an O vacancy near the interface of monoclinic HfO₂(001) on amorphous SiO₂ (z = 2.0 Å into amorphous SiO₂, with z = 0 at interface 1) was studied in HISS (remark: one site in one model; shallow levels aren't counted; a nearby site is lower; a lower state of another sort isn't counted), where its equilibrium defect charge state for E_F at the monoclinic HfO₂ VBM equals 2 e and its stable charge with the Fermi level at the CBM of monoclinic HfO₂ equals 0.00 e.